Computed values

Formula, Space group, Case, Functional, Fraction of the ballistic conductance carried by layer 6 from the top (Si) [%], Fraction of the ballistic conductance carried by layer 7 from the top (Si) [%], Fraction of the ballistic conductance carried by layer 8 from the top (Ti) [%], Fraction of the ballistic conductance carried by layer 9 from the top (Si) [%]
TiSi2, Fddd, "free-standing 0.62 nm thick (010) film, with a the shortest axis and c the longest, 9 atomic layers, both faces Si-terminated and cut 0.72 Å above the next Ti layer, with 4.9 H atoms/nm² adsorbed in an ordered layer on the top face, 300 K, current along [100], by projection on atomic spheres", r2SCAN, 2.8, 3.4, 33.3, 4.4